At the vdW-DF level, ordered Ta4NbMo0.5W0.5 in I4/mmm (remark: doubtful: it includes the strain energy of another functional's geometry) shows an energy of mixing from Ta4NbW and Ta4NbMo in the P4/mmm structure of 0.720 meV/atom.
According to r2SCAN+D4, a substitutional Cd impurity at the Tl site (Cd_{Tl}) in K1 O2 Tl1 in R-3m (1 out of 13) (remark: doubtful: it includes the strain energy of another functional's geometry) has a substitution energy of 0.62 eV.
According to mBEEF, an Au5 Mg1 Sr1(100) slab in I-4m2 (10.7 Å thick film) (remark: doubtful: it includes the strain energy of another functional's geometry) has a surface energy of 0.85 J/m².
At the HSE06 hybrid DFT level, the (001) surface of Ca4IrCu in C2/c (5.3 Å film) (remark: doubtful) shows a density of states within about 0.2 eV of the Fermi level of 0.469 states/eV per atom.